First-principles data

With DFT-LDA, we obtain for BaAgSeF (P4/nmm) (+3% uniaxial deformation along [100]) a lowest optical phonon frequency at Γ (imaginary shown as negative) of 46.98 1/cm.
Calculations on LaWO₄ (Cmmm) (keeping the ScWO₄ lattice) with HSE06 hybrid DFT yield a density of states within about 0.2 eV of the Fermi energy of 0.158 states/eV per atom.
With r2SCAN meta-GGA, we obtain for Zr₆C₂B (P3̄1m) (keeping the Zr₆C₂N lattice) a ρ_ph(300 K) in the ab plane of 32.20 uOhm cm, a c-axis resistivity due to electron-phonon scattering at 300 K of 47.88 uOhm cm, a λ of 0.316 and an electron mean free path at 300 K of 4.999 nm.
Calculations on V₅Ag (P2/m) with GGA-PBEsol yield an atomic volume of 13.6 Å3/atom.